First-principles data

Within PBEsol ΔSCF on r2SCAN+rVV10 geometries, a surface Ni atom (bonded to 4 Si, and to S of the adsorbate; 0.1 Å above the adsorbate-free surface's top heavy atom) beside reacted SOCl2 (split into OS (on Ni and Si) and 2 × Cl (on Si)) on pristine NiSi(010) in the Pnma setting with b as the smallest lattice parameter (0.89 nm⁻² coverage) (remark: its lab check passed, but had no case like this; the thin slab distorts; the surface is metastable, as it has a lower form; other products may be lower) is found to have a core-level Ni 2p3/2 binding-energy shift (relative to the substrate's own line) of -0.71 eV.